{"formula": "rhombohedral BaLaTe2", "sg": "R-3m", "case": "(0001) in-plane biaxial strain of -1%", "xc": "DFT (PBEsol)", "remark": "without LO-TO splitting", "highest zone-center phonon frequency [cm-1]": 144}
{"formula": "RuAuF6", "sg": "R-3", "xc": "MACE-MPA-0 (machine-learned potential)", "remark": "not the ground state; without LO-TO splitting", "highest zone-center phonon frequency [cm-1]": 518}
{"formula": "orthorhombic TaV2W3", "sg": "Amm2", "xc": "PET-OMAD-S (machine-learned potential)", "remark": "without LO-TO splitting", "highest zone-center phonon frequency [cm-1]": 260}
{"formula": "tetragonal GaAl4N2P3", "sg": "I-4m2", "case": "(001) in-plane biaxial strain of -1.2%", "xc": "r2SCAN meta-GGA", "remark": "without LO-TO splitting", "highest zone-center phonon frequency [cm-1]": 628}
{"formula": "tetragonal silicon(IV) chloride", "sg": "I-42m", "xc": "r2SCAN+D3(BJ)", "remark": "without LO-TO splitting", "highest zone-center phonon frequency [cm-1]": 593}
{"formula": "orthorhombic BaSrPdAg", "sg": "Amm2", "case": "(001) in-plane biaxial strain of +1%", "xc": "DFT (PBEsol)", "remark": "without LO-TO splitting", "highest zone-center phonon frequency [cm-1]": 126}
{"formula": "HfSH2", "sg": "R3m", "xc": "PET-OMAD-S (machine-learned potential)", "remark": "without LO-TO splitting", "highest zone-center phonon frequency [cm-1]": 1428}
{"formula": "orthorhombic GaSc3InN5", "sg": "Imm2", "xc": "r2SCAN meta-GGA", "remark": "without LO-TO splitting", "highest zone-center phonon frequency [cm-1]": 661}
{"formula": "Nb2ZrTiN4", "sg": "P3m1", "xc": "PET-OMAD-S (machine-learned potential)", "remark": "without LO-TO splitting", "highest zone-center phonon frequency [cm-1]": 672}
{"formula": "orthorhombic ZrCoZn", "sg": "Cmcm", "xc": "DFT (PBEsol)", "remark": "without LO-TO splitting", "highest zone-center phonon frequency [cm-1]": 261}
{"formula": "tetragonal HfCoGe2", "sg": "P4/nmm", "case": "(110) in-plane biaxial strain of +4.5%", "xc": "r2SCAN meta-GGA", "remark": "without LO-TO splitting", "highest zone-center phonon frequency [cm-1]": 307}
{"formula": "rhombohedral K3Cu3P2", "sg": "R-3m", "xc": "r2SCAN+D4", "remark": "without LO-TO splitting", "highest zone-center phonon frequency [cm-1]": 375}
{"formula": "orthorhombic sodium tetraselenophosphate", "sg": "Pmn2_1", "xc": "PET-MAD-S 1.6 (machine-learned potential)", "remark": "without LO-TO splitting", "highest zone-center phonon frequency [cm-1]": 433}
{"formula": "rhombohedral Cu3VO3Te", "sg": "R3m", "xc": "HSE06 hybrid DFT", "remark": "without LO-TO splitting", "highest zone-center phonon frequency [cm-1]": 789}
{"formula": "trigonal HgZn3S3Se", "sg": "P3m1", "xc": "r2SCAN meta-GGA", "remark": "doubtful: two programs disagree under PBEsol; without LO-TO splitting", "highest zone-center phonon frequency [cm-1]": 335}
{"formula": "TaNbAsBi", "sg": "Pc", "xc": "r2SCAN meta-GGA", "remark": "without LO-TO splitting", "highest zone-center phonon frequency [cm-1]": 256}
{"formula": "rhombohedral ZnIn2SnO6", "sg": "R-3", "xc": "DFT (PBEsol)", "remark": "without LO-TO splitting", "highest zone-center phonon frequency [cm-1]": 629}
{"formula": "BaSr2I6", "sg": "R-3m", "xc": "rVV10", "remark": "without LO-TO splitting", "highest zone-center phonon frequency [cm-1]": 143}
{"formula": "MoCr7", "sg": "I4/mmm", "case": "+2% biaxial strain in the (001) plane, other dimensions held", "xc": "HSE06 hybrid DFT", "remark": "without LO-TO splitting", "highest zone-center phonon frequency [cm-1]": 354}
{"formula": "rhombohedral ytterbium oxide chloride", "sg": "R-3m", "xc": "rVV10", "remark": "doubtful: two programs disagree under rVV10; without LO-TO splitting", "highest zone-center phonon frequency [cm-1]": 435}
{"formula": "monoclinic Ta5Pt", "sg": "C2/m", "xc": "SevenNet-0 (machine-learned potential)", "remark": "without LO-TO splitting", "highest zone-center phonon frequency [cm-1]": 133}
{"formula": "Ag3Tl2BiO6", "sg": "C2/m", "case": "+0.8% biaxial strain in the (100) plane", "xc": "DFT (PBEsol)", "remark": "without LO-TO splitting", "highest zone-center phonon frequency [cm-1]": 525}
{"formula": "Ti3S5Se", "sg": "Cm", "case": "on the lattice of Hf3S5Se", "xc": "rVV10", "remark": "without LO-TO splitting", "highest zone-center phonon frequency [cm-1]": 327}
{"formula": "hexagonal SrLiSb", "sg": "P-6m2", "case": "at the lattice parameters of SrLiBi", "xc": "PET-OMat-S (machine-learned potential)", "remark": "without LO-TO splitting", "highest zone-center phonon frequency [cm-1]": 335}